Calculated properties

PET-OMat-S (machine-learned potential) gives WNi3 (Pm-3n) a Hill shear modulus of 39.48 GPa, a Young's modulus E in the Hill approximation of 112.3 GPa, a C11 of 459.9 GPa, a C12 of 133.0 GPa, a C44 of 6.10 GPa and a Voigt-Reuss-Hill Poisson ratio ν_VRH of 0.423.
MACE-MPA-0+D3(BJ) (machine-learned potential) gives Cs4CrS4 (I-42m) a Hill shear modulus of 6.68 GPa, a Young's modulus E in the Hill approximation of 17.56 GPa, a C11 of 25.14 GPa, a C12 of 11.28 GPa, a C13 of 7.99 GPa and a C33 of 37.91 GPa.
MACE-MPA-0 (machine-learned potential) gives SnGe5Se5Te (P2/m) a Hill shear modulus of 29.01 GPa, a Young's modulus E in the Hill approximation of 74.52 GPa, a Voigt-Reuss-Hill Poisson ratio ν_VRH of 0.284, a polycrystalline P-wave velocity of 4.092 km/s, an aggregate shear-wave velocity VS of 2.246 km/s and a Debye temperature derived from elastic moduli of 257.8 K.
PET-OMat-S+D3(BJ) (machine-learned potential) gives ScSb3Se4Te2 (Cm) a Hill shear modulus of 18.57 GPa, a Young's modulus E in the Hill approximation of 47.39 GPa and a Voigt-Reuss-Hill Poisson ratio ν_VRH of 0.276.
PET-OMat-S (machine-learned potential) gives In7AlN4P4 (P3m1) a Hill shear modulus of 34.16 GPa, a Young's modulus E in the Hill approximation of 89.75 GPa, a C11 of 126.8 GPa, a C12 of 53.33 GPa, a C13 of 53.23 GPa and a C33 of 151.2 GPa.
rVV10 gives As2SeTe2 (R-3m) a Hill shear modulus of 22.77 GPa, a Young's modulus E in the Hill approximation of 56.84 GPa, a C11 of 93.21 GPa, a C12 of 21.20 GPa and a C13 of 23.15 GPa.
DFT (r2SCAN) predicts that Y3O2 (R-3m) has a Hill shear modulus of 52.77 GPa, a Young's modulus E in the Hill approximation of 133.8 GPa, a C11 of 176.9 GPa, a C12 of 64.78 GPa, a C13 of 55.38 GPa and a C33 of 162.2 GPa.
DFT (r2SCAN) predicts that Ba2EuSb2 (P-3m1) has a Hill shear modulus of 11.40 GPa, a Young's modulus E in the Hill approximation of 30.09 GPa, a C11 of 43.61 GPa, a C12 of 25.38 GPa, a C13 of 17.80 GPa and a C33 of 41.96 GPa.
SevenNet-0 (machine-learned potential) predicts that VNi5 (Cmmm) has a Hill shear modulus of 63.79 GPa, a Young's modulus E in the Hill approximation of 172.5 GPa, a Voigt-Reuss-Hill Poisson ratio ν_VRH of 0.352, a polycrystalline P-wave velocity of 5.671 km/s, an aggregate shear-wave velocity VS of 2.709 km/s and a Debye temperature derived from elastic moduli of 408.3 K.
PET-OMat-S (machine-learned potential) predicts that WRu3CoSi5 (P4mm) has a Hill shear modulus of 86.27 GPa, a Young's modulus E in the Hill approximation of 229.9 GPa, a C11 of 351.3 GPa, a C12 of 177.2 GPa, a C13 of 152.5 GPa and a C33 of 392.6 GPa.
SevenNet-0 (machine-learned potential) predicts that ZnPtF6 (P-31c) has a Hill shear modulus of 20.91 GPa, a Young's modulus E in the Hill approximation of 53.53 GPa, a C11 of 57.29 GPa, a C12 of 23.93 GPa, a C13 of 33.01 GPa and a C33 of 78.76 GPa.
rVV10 gives Bi2Sb2Te3 (R-3m) a Hill shear modulus of 19.82 GPa, a Young's modulus E in the Hill approximation of 50.31 GPa, a C11 of 70.16 GPa, a C12 of 21.66 GPa, a C13 of 26.19 GPa and a C33 of 44.43 GPa.
MACE-MPA-0 (machine-learned potential) predicts that Hf2ZnAl (P4/mmm) has a Hill shear modulus of 55.35 GPa, a Young's modulus E in the Hill approximation of 141.6 GPa, a ΔE (vs. Pmmm phase) of -2.93 meV atom⁻¹, a Voigt-Reuss-Hill Poisson ratio ν_VRH of 0.280, a polycrystalline P-wave velocity of 4.222 km/s and an aggregate shear-wave velocity VS of 2.336 km/s.
SevenNet-0 (machine-learned potential) predicts that CoNiAg (P3m1) has a Hill shear modulus of 44.46 GPa, a Young's modulus E in the Hill approximation of 120.4 GPa, a C11 of 226.7 GPa, a C12 of 126.2 GPa, a C13 of 76.96 GPa and a C33 of 230.1 GPa.
PET-OMat-S (machine-learned potential) predicts that RhNiSi3Ge (P2/m) has a Hill shear modulus of 27.22 GPa, a Young's modulus E in the Hill approximation of 76.76 GPa, a highest Gamma-point phonon wavenumber of the calculated cell of 347.7 cm⁻¹, a relative energy vs. Pm ordering of 12.55 meV atom⁻¹, a Voigt-Reuss-Hill Poisson ratio ν_VRH of 0.410 and a polycrystalline P-wave velocity of 5.497 km/s.
SevenNet-l3i5 (machine-learned potential) gives Ta4NbMo5 (P4/mmm) a Hill shear modulus of 51.40 GPa, a Young's modulus E in the Hill approximation of 143.5 GPa, a C11 of 295.0 GPa, a C12 of 196.2 GPa, a C13 of 196.1 GPa and a C33 of 295.0 GPa.
PET-OMAD-S (machine-learned potential) gives Y4PbPTe2 (Imma) a Hill shear modulus of 35.76 GPa, a Young's modulus E in the Hill approximation of 91.78 GPa, a Voigt-Reuss-Hill Poisson ratio ν_VRH of 0.283, a polycrystalline P-wave velocity of 4.264 km/s, an aggregate shear-wave velocity VS of 2.345 km/s and a Debye temperature derived from elastic moduli of 259.1 K.
PET-OMat-S (machine-learned potential) gives CaCo7O12 (Im-3) (remark: not the ground state) a Hill shear modulus of 78.76 GPa, a Young's modulus E in the Hill approximation of 206.6 GPa, a C11 of 298.7 GPa, a C12 of 124.3 GPa, a C44 of 73.60 GPa and a Voigt-Reuss-Hill Poisson ratio ν_VRH of 0.311.
EAM (force field) predicts that Ta6AgAu (Pm-3) has a Hill shear modulus of 51.11 GPa, a Young's modulus E in the Hill approximation of 139.8 GPa, a C11 of 293.6 GPa, a C12 of 116.2 GPa, a C44 of 34.73 GPa and a Voigt-Reuss-Hill Poisson ratio ν_VRH of 0.367.
HSE03 predicts that Ti2GaAl3 (R-3m) (on the lattice of Hf2GaAl3) has a Hill shear modulus of 75.38 GPa, a Young's modulus E in the Hill approximation of 173.1 GPa, a C11 of 183.4 GPa, a C12 of 30.21 GPa, a C13 of 33.11 GPa and a C33 of 178.2 GPa.
GFN1-xTB (tight binding) gives ordered Ga0.75Al0.25P0.75As0.25 (Pmm2) a Hill shear modulus of 35.80 GPa, a Young's modulus E in the Hill approximation of 91.00 GPa, a Voigt-Reuss-Hill Poisson ratio ν_VRH of 0.271, an empirical-model Hv of 5.406 GPa, a polycrystalline P-wave velocity of 5.520 km/s and an aggregate shear-wave velocity VS of 3.094 km/s.
PET-MAD-S 1.6 (machine-learned potential) gives CaAgPb2 (P4/nmm) a Hill shear modulus of 13.58 GPa, a Young's modulus E in the Hill approximation of 36.66 GPa, a C11 of 57.09 GPa, a C12 of 38.30 GPa, a C13 of 30.64 GPa and a C33 of 53.61 GPa.
DFT (PBEsol) gives Y2CF2 (P-3m1) a Hill shear modulus of 72.22 GPa, a Young's modulus E in the Hill approximation of 180.6 GPa, a C11 of 229.8 GPa, a C12 of 77.70 GPa and a C13 of 81.78 GPa.
PET-OMAD-S (machine-learned potential) predicts that CuGa2Te4 (I-42m) (starting space group Fmm2) has a Hill shear modulus of 15.19 GPa, a Young's modulus E in the Hill approximation of 39.88 GPa, a C11 of 52.60 GPa, a C12 of 30.55 GPa, a C13 of 28.16 GPa and a C33 of 42.55 GPa.
vdW-DF-cx gives MgGeSe2 (P4/mmm) a Hill shear modulus of 43.59 GPa, a Young's modulus E in the Hill approximation of 107.0 GPa, a C11 of 123.5 GPa, a C12 of 56.90 GPa, a C13 of 17.77 GPa and a C33 of 157.2 GPa.
MACE-MPA-0 (machine-learned potential) gives Na2CdGeO4 (I-4) a Hill shear modulus of 21.84 GPa, a Young's modulus E in the Hill approximation of 58.73 GPa, a C11 of 94.03 GPa, a C12 of 42.14 GPa, a C13 of 57.53 GPa and a C33 of 67.31 GPa.
PET-OMat-S+D3(BJ) (machine-learned potential) predicts that ordered Mg0.4Hg0.2Zn0.4Se (I-4m2) has a Hill shear modulus of 18.20 GPa, a Young's modulus E in the Hill approximation of 49.08 GPa, a C11 of 84.52 GPa, a C12 of 30.23 GPa, a C13 of 46.96 GPa and a C33 of 69.46 GPa.
MACE-MPA-0 (machine-learned potential) gives Sc3Au2Ag (P4/mmm) a Hill shear modulus of 37.46 GPa, a Young's modulus E in the Hill approximation of 97.00 GPa, a C11 of 118.0 GPa, a C12 of 61.28 GPa, a C13 of 59.91 GPa and a C33 of 110.7 GPa.
PET-MAD-S 1.6 (machine-learned potential) predicts that MgSc2SnN4 (Pmm2) has a Hill shear modulus of 71.83 GPa, a Young's modulus E in the Hill approximation of 184.9 GPa, a Voigt-Reuss-Hill Poisson ratio ν_VRH of 0.287, a polycrystalline P-wave velocity of 7.313 km/s, an aggregate shear-wave velocity VS of 3.998 km/s and a Debye temperature derived from elastic moduli of 559.6 K.
PET-MAD-S 1.6 (machine-learned potential) predicts that ordered Zr0.5Ti0.5Ag4 (C2/m) has a Hill shear modulus of 34.87 GPa, a Young's modulus E in the Hill approximation of 94.34 GPa, a Voigt-Reuss-Hill Poisson ratio ν_VRH of 0.353, a polycrystalline P-wave velocity of 4.034 km/s, an aggregate shear-wave velocity VS of 1.924 km/s and a Debye temperature derived from elastic moduli of 247.4 K.
PET-OMat-S (machine-learned potential) gives Mn6FeAlO2 (Fm-3m) a Hill shear modulus of 32.35 GPa, a Young's modulus E in the Hill approximation of 84.64 GPa, a C11 of 101.7 GPa, a C12 of 59.49 GPa, a C44 of 43.05 GPa and a Voigt-Reuss-Hill Poisson ratio ν_VRH of 0.308.
EAM (force field) predicts that Co4Ni3Ag (P2/m) has a Hill shear modulus of 54.81 GPa, a Young's modulus E in the Hill approximation of 146.6 GPa, a Voigt-Reuss-Hill Poisson ratio ν_VRH of 0.338, a polycrystalline P-wave velocity of 4.978 km/s, an aggregate shear-wave velocity VS of 2.465 km/s and a Debye temperature derived from elastic moduli of 360.2 K.